Compound, Space group, System, Theory, Remark, Result
Cd₄SSe₃, Pmm2, "chlorine substitutional on sulfur (ClS), substituted fraction x = 1/4", GGA-PBEsol, doubtful, energy of substitution 0.4 eV
IrGe4, P3121, "Pt substituting for Ge (site 2 of 3), 1 in 24", r²SCAN+rVV10+SOC, -, density of states within about 0.4 eV of the Fermi energy 0.261 states/eV per atom
LaPRh(11-20) surface, P6₃/mmc, slab thickness = 8.2 Å, PET-OMat-S (machine-learned potential), -, surface formation energy 1.2 J m⁻²
Ge₃SiSn₂, Cm, -, PET-MAD-S 1.6 (machine-learned potential), -, volume 26 Å³/atom
Pt₅Sc₂Zn(100) surface, Pbam, slab thickness = 11.1 Å, GGA-PBEsol, -, density of states within about 0.2 eV of the Fermi energy 0.355 states/eV per atom
Ca2Ni3As4, P4mm, "Ge substituting for As (5-fold site), 1 in 16", r²SCAN, -, energy of substitution 0.6 eV
CuPtZr₄(100) surface, I422, slab thickness = 10.0 Å, HSE, doubtful: it includes the strain energy of another functional's geometry, surface formation energy 1.9 J m⁻²
Au₄HfSc(010) surface, C2/m, slab thickness = 7.0 Å, r²SCAN+SOC, -, density of states within about 0.2 eV of the Fermi energy 0.557 states/eV per atom
AlHfPt, P-62c, "zirconium substitutional on hafnium (ZrHf), substituted fraction x = 1/12", r²SCAN, -, a 7.099 Å; unit-cell edge length c 7.174 Å; mean dopant-site bond length (CN = 11) 2.965 Å; ΔV_atom/V_atom 0.182 %
S₂Se₂SnV, P2/m, -, MS0, -, density of states within about 0.2 eV of the Fermi energy 0.578 states/eV per atom; DOS spin polarization near EF 57.99 %; maximum spin magnetic moment on a single atom 1.419 Bohr magnetons
Zr2V3W, R-3m, "neutral Zr vacancy, 24-atom cell, from the pure elements", HSE, doubtful: it includes the strain energy of another functional's geometry, ΔEf 4.6 eV
Ba3Au4Cu2, C2/m, "(001) surface, 8.7 Å film", r²SCAN+SOC, -, work function 2.9 eV
TiFePd4, Cmmm, "neutral Pd-on-Fe antisite, 36-atom cell", r²SCAN, doubtful, mean outward relaxation of the nearest neighbours around the defect 0.016 Å; max. displacement of host atoms 0.046 Å
AlCu₇, Fm-3m, -, BEEF-vdW, -, density of states within about 0.4 eV of the Fermi energy 0.287 states/eV per atom
Ge₂Pd₆S, P31m, "neutral vacant palladium site (VPd) (4-fold site), 27-atom simulation cell, with respect to the elemental phases", GGA-PBEsol, -, ΔEf 0.8 eV
Al₁₁Ti₅, P4mm, "neutral vacant titanium site (VTi) (site 4 of 5), 32-atom host supercell, Ti-rich regime", optB86b-vdW, doubtful: it includes the strain energy of another functional's geometry, ΔEf 1.9 eV
Cu2HfSSe2, P-1, "neutral Cu-on-Hf antisite, 24-atom cell", HSE, -, calculated max. energy gap near EF 1.024 eV; calculated E_gap (HOMO-LUMO) 0.000 eV
GeHfSiTa₂, Pmc2₁, -, r²SCAN, -, calculated density 12.79 g/cm^3; average nearest-neighbor distance 2.595 Å; a 3.509 Å; lattice constant b 6.895 Å; unit-cell edge length c 6.880 Å; average distance d_avg from Si to the 9 nearest atoms 2.655 Å
Li3PTe4, Pmn21, -, r²SCAN, -, transverse elastic wave velocity in the polycrystal 1.415 km/s; θD from elastic constants 152.2 K
Ta₅W₃, Im-3m, -, HSE, -, bulk modulus B0 246 GPa
AlZr₄(110) surface, I4/m, slab thickness = 5.0 Å, HSE, doubtful: it includes the strain energy of another functional's geometry, surface formation energy 2.0 J m⁻²
SSc₅Se₃Si, Cm, -, r²SCAN, -, average distance d_avg from Se to the 6 nearest atoms 2.749 Å; average distance d_avg from S to the 6 nearest atoms 2.676 Å
O₄TaY, Pmn2₁, -, r²SCAN+rVV10, doubtful, mh* (harmonic average over directions) 3.736 mₑ
Fr2PtH2, I4/mmm, "Co substituting for Pt, 1 in 5", r²SCAN+rVV10, -, total magnetic moment per cell 1 Bohr magnetons; maximum spin magnetic moment on a single atom 1.151 Bohr magnetons
TiCo4Pt, F-43m, "neutral Co vacancy, 24-atom cell, from the pure elements", DFT-LDA, doubtful: it includes the strain energy of another functional's geometry, ΔEf 1.5 eV
LaScNi2Sn2, C2/m, "neutral C interstitial, 24-atom cell, from the pure elements", HSE, doubtful: it includes the strain energy of another functional's geometry, ΔEf 1.9 eV
Au₁₂CuIn₃, Amm2, -, TM, -, density of states within about 0.4 eV of the Fermi energy 0.308 states/eV per atom
Al₄As₂GaSb₃, P1, "neutral vacant antimony site (VSb) (next to 4 Al), 40-site supercell", DFT-LDA, "doubtful: the moment doesn't fit the electron count, so bands are partly filled on this k-mesh", total magnetic moment per cell 0.816 Bohr magnetons; maximum spin magnetic moment on a single atom 0.353 Bohr magnetons
ThRh4B4, P42/nmc, "Gd substituting for Th, 1 in 4", HSE, -, density of states within about 0.4 eV of the Fermi energy 0.308 states/eV per atom; DOS spin polarization near EF -0.34 %; total magnetic moment per cell 7.074 Bohr magnetons; maximum spin magnetic moment on a single atom 7.068 Bohr magnetons
Bi₂Hf₃ZnZr₃, P31m, "neutral antisite zinc on the zirconium sublattice (ZnZr), 27-atom simulation cell, with respect to the elemental phases", GGA-PBEsol, -, ΔEf 1.9 eV
K2NiF4-type Ca₂O₄Si(100) surface, -, slab thickness = 7.1 Å, PET-OMat-S (machine-learned potential), -, surface formation energy 1.0 J m⁻²
ClHSZr, R3m, -, rev-vdW-DF2, without LO-TO splitting, highest-frequency Γ mode without LO–TO splitting 1358 cm^-1